Computed values

1. isolated neutral Ge–Ge atom pair, lowest-energy state found, with respect to the isolated atoms: scalar-relativistic r²SCAN (remark: not checked against measurements) energy relative to the separated atoms at R = 2 Å -2.312 eV
2. pair of neutral Zn and La atoms in vacuum, lowest-energy state found, with respect to the isolated atoms: scalar-relativistic r²SCAN (remark: not checked against measurements) energy relative to the separated atoms at R = 0.3 Å 9987.4 eV, energy relative to the separated atoms at R = 0.35 Å 6735.9 eV, energy relative to the separated atoms at R = 0.4 Å 4687.2 eV, energy relative to the separated atoms at R = 0.45 Å 3279.0 eV, energy relative to the separated atoms at R = 0.5 Å 2355.1 eV, energy relative to the separated atoms at R = 0.6 Å 1309.5 eV
3. pair of neutral Li and In atoms in vacuum, lowest-energy state found, with respect to the isolated atoms: scalar-relativistic r²SCAN (remark: not checked against measurements) energy relative to the separated atoms at R = 0.8 Å 79.18 eV, energy relative to the separated atoms at R = 0.9 Å 50.45 eV, energy relative to the separated atoms at R = 1 Å 32.81 eV, energy relative to the separated atoms at R = 1.1 Å 21.86 eV, energy relative to the separated atoms at R = 1.2 Å 14.89 eV, energy relative to the separated atoms at R = 1.3 Å 10.30 eV
4. an isolated pair of neutral P and Hg atoms, lowest electronic state found, relative to the separate atoms: scalar-relativistic r²SCAN (remark: not checked against measurements) energy relative to the separated atoms at R = 0.6 Å 966.5 eV, energy relative to the separated atoms at R = 0.7 Å 579.5 eV, energy relative to the separated atoms at R = 0.8 Å 356.2 eV, energy relative to the separated atoms at R = 0.9 Å 220.4 eV, energy relative to the separated atoms at R = 1 Å 137.5 eV, energy relative to the separated atoms at R = 1.1 Å 87.26 eV
5. an isolated pair of neutral N and Ir atoms, lowest electronic state found, relative to the separate atoms: scalar-relativistic LDA (remark: not checked against measurements) energy relative to the separated atoms at R = 0.2 Å 8440.0 eV, energy relative to the separated atoms at R = 0.25 Å 5184.2 eV, energy relative to the separated atoms at R = 0.3 Å 3374.0 eV, energy relative to the separated atoms at R = 0.35 Å 2259.0 eV, energy relative to the separated atoms at R = 0.4 Å 1558.9 eV, energy relative to the separated atoms at R = 0.45 Å 1108.5 eV
6. pair of neutral H and Mg atoms in vacuum, lowest-energy state found, with respect to the isolated atoms: scalar-relativistic LDA (remark: not checked against measurements) energy relative to the separated atoms at R = 1.2 Å 0.805 eV, energy relative to the separated atoms at R = 1.3 Å -0.218 eV, energy relative to the separated atoms at R = 1.4 Å -0.874 eV
7. pair of neutral Mn and La atoms in vacuum, lowest-energy state found, with respect to the isolated atoms: scalar-relativistic ωB97M-V (remark: not checked against measurements) energy relative to the separated atoms at R = 1.3 Å 30.86 eV, energy relative to the separated atoms at R = 1.4 Å 18.41 eV, energy relative to the separated atoms at R = 1.5 Å 10.76 eV, energy relative to the separated atoms at R = 1.6 Å 6.097 eV, energy relative to the separated atoms at R = 1.8 Å 1.714 eV, energy relative to the separated atoms at R = 2 Å 0.306 eV
8. pair of neutral B and P atoms in vacuum, lowest-energy state found, with respect to the isolated atoms: scalar-relativistic PBE0 (remark: not checked against measurements) energy relative to the separated atoms at R = 0.07 Å 9751.8 eV, energy relative to the separated atoms at R = 0.1 Å 5796.9 eV, energy relative to the separated atoms at R = 0.125 Å 4077.3 eV, energy relative to the separated atoms at R = 0.15 Å 3017.5 eV, energy relative to the separated atoms at R = 0.2 Å 1837.6 eV, energy relative to the separated atoms at R = 0.25 Å 1217.5 eV
9. pair of neutral C and Xe atoms in vacuum, lowest-energy state found, with respect to the isolated atoms: scalar-relativistic MP2 (remark: not checked against measurements) energy relative to the separated atoms at R = 1 Å 71.67 eV, energy relative to the separated atoms at R = 1.1 Å 46.64 eV, energy relative to the separated atoms at R = 1.2 Å 30.01 eV, energy relative to the separated atoms at R = 1.3 Å 19.16 eV, energy relative to the separated atoms at R = 1.4 Å 12.19 eV, energy relative to the separated atoms at R = 1.5 Å 7.727 eV
10. an isolated pair of neutral Cl and Ag atoms, lowest electronic state found, relative to the separate atoms: scalar-relativistic ωB97M-V (remark: not checked against measurements) energy relative to the separated atoms at R = 2 Å -2.607 eV
11. pair of neutral Cd and Xe atoms in vacuum, lowest-energy state found, with respect to the isolated atoms: scalar-relativistic PBE0 (remark: not checked against measurements) energy relative to the separated atoms at R = 0.8 Å 737.5 eV, energy relative to the separated atoms at R = 0.9 Å 471.9 eV, energy relative to the separated atoms at R = 1 Å 300.2 eV, energy relative to the separated atoms at R = 1.1 Å 193.0 eV, energy relative to the separated atoms at R = 1.2 Å 126.4 eV, energy relative to the separated atoms at R = 1.3 Å 84.60 eV
12. an isolated pair of neutral N and Sr atoms, lowest electronic state found, relative to the separate atoms: scalar-relativistic Hartree-Fock (remark: not checked against measurements) energy relative to the separated atoms at R = 0.45 Å 786.0 eV, energy relative to the separated atoms at R = 0.5 Å 585.7 eV, energy relative to the separated atoms at R = 0.6 Å 344.6 eV, energy relative to the separated atoms at R = 0.7 Å 208.3 eV, energy relative to the separated atoms at R = 0.8 Å 124.8 eV, energy relative to the separated atoms at R = 0.9 Å 74.72 eV